First-principles data

Crystal	Case	Method	Remark	Result
Si3Ge (space group P-4m2) with 4.17% of the Si atoms replaced by Bi (1.5×10²¹ cm⁻³)	ordered alloy, periodic array of neutral dopants, site beside 2 Si and 2 Ge, at the undoped r2SCAN lattice, site symmetry mm2, no spin-orbit coupling	HSE06 on r2SCAN geometries	not checked against measurements	calculated forbidden energy gap of the dopant-free host 0.905 eV
heavily doped InAs (F-43m) with 3.12% substitution of In by Cd ([Cd] = 5.6×10²⁰ cm⁻³)	periodic impurity array (q = 0), undoped r2SCAN+rVV10 latt. params., w/o SOC	LAK on r2SCAN geometries	not checked against measurements	calculated forbidden energy gap of the dopant-free host 0.588 eV
Ga-substituted In2O3 (Ia-3, 6.25% of the In sublattice, dopant concentration 1.9×10²¹ cm⁻³)	r2SCAN cell dimensions of the dopant-free crystal, periodic neutral dopants on 6-coordinate sites with O ligands, local point group -3, spin-orbit effects excluded	TASK on r2SCAN geometries	not checked against measurements	calculated forbidden energy gap of the dopant-free host 2.665 eV
4.5×10²⁰ cm⁻³ Sb-doped SiC (polytype 3C, F-43m, Si-site dopant fraction 0.926%)	neutral dopants on a regular lattice, r2SCAN cell of the dopant-free crystal, SOC off	TASK on r2SCAN geometries	not checked against measurements	calculated forbidden energy gap of the dopant-free host 1.990 eV
R3m InGaZnO4 with 25% of the Ga atoms replaced by Zr (3.1×10²¹ cm⁻³)	Ga and Zn on separate crystal planes, periodically arranged neutral dopants, cell fixed to the undoped r2SCAN one, spin-orbit interaction omitted	LAK on r2SCAN geometries	not checked against measurements	calculated forbidden energy gap of the dopant-free host 1.981 eV
Ta-substituted SnO2 (P42/mnm, Sn-site dopant fraction x = 6.25%, N_Ta = 1.7×10²¹ cm⁻³)	neutral dopants on a regular lattice, r2SCAN cell of the dopant-free crystal, SOC off	HSE06 on r2SCAN geometries	not checked against measurements	calculated forbidden energy gap of the dopant-free host 2.827 eV
Si3Ge (space group P-4m2) with 4.17% of the Si atoms replaced by C (1.5×10²¹ cm⁻³)	ordered alloy, periodic array of neutral dopants, site beside 4 Si, at the undoped r2SCAN lattice, site symmetry -42m, no spin-orbit coupling	HSE06 on r2SCAN geometries	not checked against measurements	calculated forbidden energy gap of the dopant-free host 0.905 eV
tin-doped P6₃mc ZnO with 2.08% substitution on the zinc sublattice (8.8×10²⁰ dopant atoms/cm³)	neutral dopants on a regular lattice, r2SCAN cell of the dopant-free crystal, SOC off	HSE06 on r2SCAN geometries	not checked against measurements	calculated forbidden energy gap of the dopant-free host 2.513 eV; calculated gap between occupied and unoccupied bands of the doped supercell at the sampled k-points 1.023 eV